First-principles data

Ti2GeAsTe2 [P-4m2] by r²SCAN+D3(BJ) → N(E) within ~0.4 eV of E_F 0.380 states/eV per atom
CdSiAsN [I2_12_12_1, orthorhombic] by PBEsol → N(E) within ~0.4 eV of E_F 0.087 states/eV per atom
Sn5GeSi3C3 [Cm, monoclinic], (010) biaxial strain, ε = +2% by r²SCAN+SOC → N(E) within ~0.4 eV of E_F 0.101 states/eV per atom
Ta4AlGa3B4 [Cm] by SG4 → N(E) within ~0.4 eV of E_F 0.353 states/eV per atom, ΔH_mix relative to TaAlB (Cmcm) and TaGaB (Cmcm) -1.526 meV per atom
CrPdFe3Ni [R3m] by AM05 → N(E) within ~0.4 eV of E_F 1.733 states/eV per atom, spin polarization P close to the Fermi level 6.45 %, maximum local spin moment 2.384 μB
MgRuIrSn [Imm2] by r2SCAN → N(E) within ~0.4 eV of E_F 0.398 states/eV per atom
Cd6SSeTe4 [P3m1, trigonal] by vdW-DF-cx → N(E) within ~0.4 eV of E_F 0.382 states/eV per atom
Ba3FeNb2O9 [P-3m1, trigonal] by vdW-DF → N(E) within ~0.4 eV of E_F 0.185 states/eV per atom, spin polarization P close to the Fermi level -98.92 %, maximum local spin moment 3.689 μB
ordered Hf0.5Zr0.5B2 [Pmma, orthorhombic], periodic 2/2 multilayer by r2SCAN → N(E) within ~0.4 eV of E_F 0.092 states/eV per atom
RuAl5 [I4/mcm, tetragonal] by WC → N(E) within ~0.4 eV of E_F 0.452 states/eV per atom
ordered In2Si0.5Ge0.5STe2 [Amm2, orthorhombic] by LDA → N(E) within ~0.4 eV of E_F 0.414 states/eV per atom
V4MoAl [P4/mmm, tetragonal] by r²SCAN+SOC → N(E) within ~0.4 eV of E_F 0.915 states/eV per atom
NiPt2Au9 [C2/m, monoclinic], (001) biaxial strain, ε = +3% by MS-B86bl → N(E) within ~0.4 eV of E_F 0.589 states/eV per atom
YZrAs2 [C2/m, monoclinic] by r2SCAN → N(E) within ~0.4 eV of E_F 0.395 states/eV per atom, Γ-point frequency of the computational cell's topmost phonon branch 232.8 cm-1
OsHI6 [C2/m, monoclinic], 2 GPa by r2SCAN → N(E) within ~0.4 eV of E_F 0.877 states/eV per atom
SrRh2GeAs [Fmm2, orthorhombic] by revTPSS → N(E) within ~0.4 eV of E_F 0.562 states/eV per atom